Computed values

crystal & symmetry & system & method & remark & result & lab value \\
\hline
Ga$_2$Al$_4$PNAs$_4$ & Cm, monoclinic & [001], [010] shear strain component = +4.5% & DSH & - & theoretical direct band gap 1.138 eV & - \\
TiIrRhGa & F$\bar{4}$3m, cubic & - & GGA-PBEsol & - & density of states N(E) averaged over approximately E$_F$ ± 0.2 eV 0.992 states/eV per atom; average electron speed at the Fermi level 2.335 10⁵ m/s; isotropically averaged Drude plasma energy 3.579 eV; mean ρ$_0$ × λ over crystal directions 10.07 10⁻¹⁶ Ω m² & - \\
BaAl$_2$ZrO$_6$ & P$\bar{3}$m1, trigonal & - & HSE & doubtful: it includes the strain energy of another functional's geometry & formation energy -2.98 eV/atom & - \\
AgCd$_2$InSe$_2$S$_2$ & Fmm2, orthorhombic & - & PET-OMat-S+D3(BJ) (machine-learned potential) & - & bulk modulus B$_0$ 53 GPa & - \\
HfTi2S5Se & P3m1 & - & PBEsol+DMFT & - & maximum long-time d-shell magnetic moment in the paramagnetic phase 0.000 μ_B; instantaneous d-shell moment (maximum over sites) 1.454 μ_B; m*/m$_{band}$ 1.036 & - \\
LiYAuGa & F$\bar{4}$3m, cubic & - & r²SCAN & without LO-TO splitting & highest phonon wavenumber at q = 0 (without LO–TO splitting) 288 cm^-1 & - \\
Zn$_5$Cu$_4$ & I4/mmm, tetragonal & - & GGA-PBEsol & - & mean atomic volume 12.5 Å^3/atom & - \\
NaO$_2$Cl & Cmcm, orthorhombic & - & r2SCAN+D4 & - & orientationally averaged effective hole mass (harmonic average) 2.074 m_e & - \\
D022 titanium trialuminide & - & - & r²SCAN & - & basal-plane ρλ 13.94 10⁻¹⁶ Ω m²; c-axis resistivity scaling figure of merit (ρ$_{0λ}$) 15.06 10⁻¹⁶ Ω m² & - \\
Ta$_2$CrFe & P4/mmm, tetragonal & - & HSE & doubtful & frequency of the lowest Γ-point optical mode (negative values denote imaginary frequencies) 97.79 cm^-1 & - \\
NbVAl & Imma, orthorhombic & - & HSE & - & mean atomic volume 15.4 Å^3/atom & - \\
TiPd$_2$ & I4/mmm, tetragonal & -3% uniaxial strain parallel to [001] & r²SCAN & without LO-TO splitting & highest phonon wavenumber at q = 0 (without LO–TO splitting) 220 cm^-1 & - \\
silicon carbide & P$\bar{6}$m2, hexagonal & at a pressure of 2 GPa & HSE & - & theoretical direct band gap 2.699 eV & SiC (3C, F-43m) at ambient pressure: smallest direct gap = 5.8 eV (X5v-X1c critical point transition, assigned with band calculation, reflectivity) \\
SrFe$_2$O$_6$ & P$\bar{3}$1m, trigonal & - & SevenNet-l3i5 (machine-learned potential) & not the ground state & bulk modulus B$_0$ 82 GPa & - \\
Sc$_3$In$_3$Ga$_2$N$_8$ & P2/m, monoclinic & -1.2% biaxial strain parallel to (010) & GGA-PBEsol & - & mean atomic volume 11.1 Å^3/atom & - \\
Rb$_2$AuBi & Cmcm, orthorhombic & at the lattice parameters of Rb$_2$AgBi & LDA & - & theoretical direct band gap 0.715 eV & - \\
GeSiC & Imm2, orthorhombic & - & HSE & - & mean atomic volume 14.2 Å^3/atom & - \\
CF$_5$NS$_2$ & P$\bar{1}$, triclinic & - & rVV10 & - & frequency of the lowest Γ-point optical mode (negative values denote imaginary frequencies) 35.22 cm^-1 & - \\
Rb$_2$NiBr$_5$ & I4mm, tetragonal & at the lattice parameters of Cs$_2$NiBr$_5$ & r²SCAN & - & max. atomic spin moment m$_s$ 0.913 μ_B & - \\
NiS$_6$F$_2$ & C2/m, monoclinic & - & LDA & doubtful: it includes the strain energy of another functional's geometry & formation energy -0.61 eV/atom & - \\
Ba$_4$SbCl$_5$ & Immm, orthorhombic & - & LDA & - & electron band mass 0.42 m_e & - \\
CaRh2GaSi & I4mm & - & GGA-PBEsol & - & mean atomic volume 17.1 Å^3/atom & - \\
TaNiCoCu$_3$ & R3m, rhombohedral & - & r²SCAN & - & ρ$_{calc}$ 11.23 g/cm3; average nearest-neighbor distance 2.446 Å; cell parameter a 4.639 Å; lattice parameter c 11.65 Å; mean nearest-neighbour (NN) distance of copper for a coordination number of 6 2.332 Å; mean nearest-neighbour (NN) distance of cobalt for a coordination number of 6 2.358 Å & - \\
L12 Ni$_3$Ge & - & - & r2SCAN-L & - & theoretical band gap 0.00 eV & - \\